Calculated properties

formula & space group & case & functional & result \\
\hline
Ba2Ge2Te5 & Pna21 & - & r2SCAN+rVV10 & rigidity modulus 18 GPa; Young's modulus E 44 GPa \\
PdRh$_{2}$Te$_{6}$ & #12 & - & r2SCAN+rVV10 & volumetric mass density 8.22 g cm⁻³; decomposition energy (negative if stable) 15 meV/atom; cohesive energy 3.88 eV per atom; N(E$_{F}$) 0.37 per eV per atom \\
W2C & Pbcn & - & GGA-PBEsol & B$_{0}$ 358 GPa \\
LaIrIn2 & Cmcm & (010) surface & r²SCAN & vacuum work function 3.12 eV \\